Q: What does DFT (PBEsol) give for CoMoNi2 (space group P4/mmm)?
A: The density of states within about 0.4 eV of the Fermi level is 1.295 states/eV per atom.

Q: What does HSE12s+SOC give for AgAuIn2 (space group P21/c) ((2+2) SL)?
A: The density of states within about 0.4 eV of the Fermi level is 0.287 states/eV per atom.

Q: What does LDA (VWN) give for L12 FePt3 (space group Pm-3m) (remark: not the ground state)?
A: The density of states within about 0.4 eV of the Fermi level is 1.146 states/eV per atom, the spin polarisation near the Fermi level is -38.97 % and the largest spin moment on one atom is 3.151 μB.
Experiment gives it an ordered moment of 3.3 μB (Cu3Au type, for Fe, atomically ordered, neutron diffraction).

Q: What does PBEsol+SOC give for Fe4GaIn (space group P-3m1) ((1+1) SL)?
A: The density of states within about 0.4 eV of the Fermi level is 0.566 states/eV per atom, the largest spin moment on one atom is 2.267 μB and the largest orbital moment on one atom, in size is 0.053 μB.

Q: What does HSE06 hybrid DFT give for Cr3Sn (space group P63/mmc)?
A: The density of states within about 0.4 eV of the Fermi level is 0.404 states/eV per atom.

Task: estimate the DFT (PBEsol) result for GdGeSiZn2 (space group P4/mmm) ((1+1) SL).
Answer: density of states within about 0.4 eV of the Fermi level 0.600 states/eV per atom, spin polarisation near the Fermi level -47.25 % and largest spin moment on one atom 6.744 μB

Task: estimate the PBEsol+SOC result for B2 VRu (space group Pm-3m).
Answer: density of states within about 0.4 eV of the Fermi level 1.631 states/eV per atom

Task: estimate the HSE06 hybrid DFT result for P4Sc2Ti3Zr3 (space group Pmn21) ((2+2) SL).
Answer: density of states within about 0.4 eV of the Fermi level 0.554 states/eV per atom

Task: estimate the SCAN result for CZr4 (space group Pm-3m).
Answer: density of states within about 0.4 eV of the Fermi level 1.079 states/eV per atom

Task: estimate the TASK result for Ni2S6Te (space group P-31m).
Answer: density of states within about 0.4 eV of the Fermi level 0.522 states/eV per atom

Q: What does r2SCAN meta-GGA give for Co4MnNb (space group Pmma) ((2+2) SL)?
A: The density of states within about 0.4 eV of the Fermi level is 0.894 states/eV per atom, the spin polarisation near the Fermi level is -40.59 % and the largest spin moment on one atom is 3.753 μB.

Q: What does TPSS give for Bi2GeZr6 (space group P-6)?
A: The density of states within about 0.4 eV of the Fermi level is 0.707 states/eV per atom.

Task: estimate the HSE03 result for Cu5Mo2Rh (space group Amm2).
Answer: density of states within about 0.4 eV of the Fermi level 0.586 states/eV per atom

Task: estimate the HSE06 hybrid DFT result for Ta4ReWMnCr (space group Pmm2) (1 + 1 superlattice).
Answer: density of states within about 0.4 eV of the Fermi level 0.477 states/eV per atom

Q: What does MS-B86bl give for Al2Ru3Ti (space group Cmmm)?
A: The density of states within about 0.4 eV of the Fermi level is 0.680 states/eV per atom.

Task: estimate the DFT-LDA result for Mg2PdCu3 (space group R-3m).
Answer: density of states within about 0.4 eV of the Fermi level 0.330 states/eV per atom

Q: What does r2SCAN meta-GGA give for orthorhombic ruthenium diboride?
A: The density of states within about 0.4 eV of the Fermi level is 0.228 states/eV per atom.

Q: What does SCAN+rVV10 give for Hf2ZrSnS7Te (space group Cm) (1 + 1 superlattice)?
A: The density of states within about 0.4 eV of the Fermi level is 0.105 states/eV per atom.

Q: What does BLYP+SOC give for BaSrMgZnN (space group Pmmm) (1 + 1 superlattice)?
A: The density of states within about 0.4 eV of the Fermi level is 0.652 states/eV per atom.

Q: What does DFT-LDA give for Au6CuIn2Pd (space group P3m1) ((1+1) SL)?
A: The density of states within about 0.4 eV of the Fermi level is 0.365 states/eV per atom.

Q: What does r2SCAN meta-GGA give for CoLa2RhSr2 (space group Amm2) ((1+1) SL)?
A: The density of states within about 0.4 eV of the Fermi level is 0.954 states/eV per atom.

Q: What does DFT (PBEsol) give for ZrMnCoSn (space group F-43m)?
A: The density of states within about 0.4 eV of the Fermi level is 0.856 states/eV per atom.

Task: estimate the rSCAN result for Ag (space group Im-3m).
Answer: density of states within about 0.4 eV of the Fermi level 0.267 states/eV per atom

Task: estimate the WC result for CdCu2Ni2Y2Zn (space group Pm) ((1+1) SL).
Answer: density of states within about 0.4 eV of the Fermi level 0.595 states/eV per atom

Task: estimate the DFT (PBEsol) result for Al2HfNi2Pd2Ti (space group Pmn21) ((2+2) SL).
Answer: density of states within about 0.4 eV of the Fermi level 0.674 states/eV per atom

Q: What does AM05 give for Mo3Ta (space group Fm-3m)?
A: The density of states within about 0.4 eV of the Fermi level is 0.506 states/eV per atom.

Task: estimate the DFT (PBEsol) result for AsHgP (space group I212121).
Answer: density of states within about 0.4 eV of the Fermi level 0.139 states/eV per atom

Q: What does PBEsol+SOC give for Cu3In (space group I4/mmm)?
A: The density of states within about 0.4 eV of the Fermi level is 0.285 states/eV per atom.

Task: estimate the MS-PBEl result for Cu2Ir4TiZr (space group P4/mmm) ((1+1) SL) (remark: doubtful: the average over energy may be far from the value at the Fermi level itself, and can even change the other way).
Answer: density of states within about 0.4 eV of the Fermi level 0.710 states/eV per atom

Q: What does SG4 give for LaP4ScZr2 (space group P2/m) ((1+1) SL)?
A: The density of states within about 0.4 eV of the Fermi level is 0.372 states/eV per atom.

Task: estimate the r2SCAN+D3(BJ)-ATM result for AgAlPd2 (space group P4/mmm).
Answer: density of states within about 0.4 eV of the Fermi level 0.277 states/eV per atom

Q: What does HSE06 hybrid DFT give for Cu2HgS2SbSe2 (space group Fmm2) ((1+1) SL) (remark: doubtful: the average over energy may be far from the value at the Fermi level itself, and can even change the other way)?
A: The density of states within about 0.4 eV of the Fermi level is 0.263 states/eV per atom.